Compound; Case; Functional; Remark; Result
polar orthorhombic (Pca21) ZrO2 with Er on 6.25% of the cation sites and compensating vacancies on 1.56% of the O sites; (111) film at +2% biaxial strain, one quasi-random Zr30Er2O63 cell, uniform polarization reversal through the tetragonal structure; HSE06 on r2SCAN+rVV10 geometries; not checked against measurements; ferroelectric switching energy barrier 21.2 meV per formula unit
Zn-Hf co-doped wurtzite GaN with 8.33% Zn and 8.33% Hf on the cation sites; (0001) epitaxial film, 0% biaxial strain, alloy modeled by one Ga40Zn4Hf4N48 SQS, polarization reversal of 48 formula units along the lowest path found without constraints; HSE06 on r2SCAN+rVV10 geometries; not checked against measurements; ferroelectric switching energy barrier 95.6 meV per formula unit
polar orthorhombic (Pca21) Hf0.5Zr0.5O2 with Ag on 6.25% of the cation sites and compensating vacancies on 4.69% of the O sites; stress-free, one quasi-random Hf15Zr15Ag2O61 cell, uniform polarization reversal with oxygen crossing the cation planes, through Pbcm; LDA; not checked against measurements; "ferroelectric switching energy barrier 170.3 meV per formula unit; E_reversed − E_initial (dopants fixed in place) 17.2 meV per formula unit; ½ΔP on switching, c-axis component 66.1 μC cm⁻²"
wurtzite AlN with Ca on 16.7% of the cation sites and Si on 16.7% of the cation sites; (0001) film at +3% biaxial strain, one quasi-random Al32Ca8Si8N48 cell, uniform polarization reversal through the layered hexagonal structure; PBEsol; not checked against measurements; "ferroelectric switching energy barrier 264.0 meV per formula unit; E_reversed − E_initial (dopants fixed in place) -4.6 meV per formula unit; ½ΔP on switching, c-axis component 113.0 μC cm⁻²"
In-La co-doped wurtzite AlN with 4.17% In and 4.17% La on the cation sites; stress-free, one Al44In2La2N48 SQS, homogeneous ferroelectric reversal along the path through the layered-hexagonal nonpolar reference; PBEsol; not checked against measurements; "ferroelectric switching energy barrier 233.2 meV per formula unit; E_reversed − E_initial (dopants fixed in place) 1.5 meV per formula unit; ½ΔP on switching, c-axis component 128.8 μC cm⁻²"
polar orthorhombic (Pca21) HfO2 with Y on 6.25% of the cation sites and Ta on 6.25% of the cation sites; (001) film at -2% biaxial strain, one quasi-random Hf28Y2Ta2O64 cell, uniform polarization reversal with oxygen crossing the cation planes, through Pbcm; r2SCAN; not checked against measurements; "ferroelectric switching energy barrier 152.7 meV per formula unit; E_reversed − E_initial (dopants fixed in place) 0.2 meV per formula unit; ½ΔP on switching, c-axis component 67.9 μC cm⁻²"
wurtzite Al0.75Sc0.25N with Hf on 6.25% of the cation sites and compensating vacancies on 2.08% of the cation sites; (0001) film at 0% biaxial strain, one quasi-random Al32Sc12Hf3N48 cell, uniform polarization reversal through the layered hexagonal structure; r2SCAN+rVV10; not checked against measurements; "ferroelectric switching energy barrier 198.6 meV per formula unit; E_reversed − E_initial (dopants fixed in place) 9.5 meV per formula unit; ½ΔP on switching, c-axis component 101.8 μC cm⁻²"
polar orthorhombic (Pca21) Hf0.5Zr0.5O2 with Ce on 12.5% of the cation sites; (001) film at +2% biaxial strain, one quasi-random Hf14Zr14Ce4O64 cell, uniform polarization reversal with the polar and spacer layers swapping roles; PBEsol; not checked against measurements; "ferroelectric switching energy barrier 13.6 meV per formula unit; E_reversed − E_initial (dopants fixed in place) 3.6 meV per formula unit; ½ΔP on switching, c-axis component 41.5 μC cm⁻²"
In-substituted polar orthorhombic ZrO2 with In on 6.25% of cation sites and 1.56% of the O sites vacant to compensate it; uniform cation-plane-crossing switching path through Pbcm (oxygen crosses), (111) film, ε_biax = -2%, one quasirandom Zr30In2O63 cell; r2SCAN+rVV10; not checked against measurements; "ferroelectric switching energy barrier 129.2 meV per formula unit; E_reversed − E_initial (dopants fixed in place) 8.0 meV per formula unit; ½ΔP on switching, c-axis component 66.2 μC cm⁻²; Ps along the film normal 39.5 μC cm⁻²"
polar Pca2₁ phase of ZrO2 with 6.25 cat.% Ge and 6.25 cat.% Ti; cell relaxed to zero stress, single Zr28Ge2Ti2O64 SQS, all units switched together via the tetragonal structure; r2SCAN+rVV10; "not checked against measurements; the polar phase is strongly distorted"; "ferroelectric switching energy barrier 20.9 meV per formula unit; E_reversed − E_initial (dopants fixed in place) 11.6 meV per formula unit; ½ΔP on switching, c-axis component 35.6 μC cm⁻²"
wurtzite Al0.75Sc0.25N with 2.08% Ca on the cation sublattice and 2.08% O on the anion sublattice; stress-free, one Al35Sc12CaN47O SQS, homogeneous ferroelectric reversal along the path through the layered-hexagonal nonpolar reference; HSE06 on r2SCAN+rVV10 geometries; not checked against measurements; ferroelectric switching energy barrier 126.1 meV per formula unit
Lu-substituted polar orthorhombic HfO2 with Lu on 6.25% of cation sites and 1.56% of the O sites vacant to compensate it; (111) epitaxial film, +2% biaxial strain, alloy modeled by one Hf30Lu2O63 SQS, polarization reversal of 32 formula units along the lowest path found without constraints; LDA; "not checked against measurements; the path passes a structure below both polar states"; ferroelectric switching energy barrier 25.6 meV per formula unit